First-principles data

SCAN run on cubic Ru₄AlSn₃ (#229) (remark: doubtful: it includes the strain energy of another functional's geometry) finished: excess enthalpy over a mechanical mixture of Pm3̄m RuAl and Pm3̄m RuSn = -15.23 meV/atom
rMS-RPBEl run on tetragonal Ru₂AlSn (#123) (remark: doubtful: it includes the strain energy of another functional's geometry) finished: excess enthalpy over a mechanical mixture of Pm3̄m RuAl and Pm3̄m RuSn = -16.03 meV/atom